Si: the Si(001) surface with 3 Ge and 1 Si added, structure 0aad6d | r²SCAN | energy referenced to the starting point -0.88 eV